DFT results

| Crystal | System | Theory | Remark | Segregation energy from its most stable form, off the lattice sites beside an empty Ni site, in bulk NiSi2 (negative if bound) (most stable site) [eV] |
|---|---|---|---|---|
| titanium substituting for nickel at the Σ5 (310)[001] symmetric tilt grain boundary in fluorite NiSi2 | one solute atom per 0.92 nm² | DFT (r2SCAN) | not checked against measurements; the solute relaxes over 1 Å off that site | -2.11 |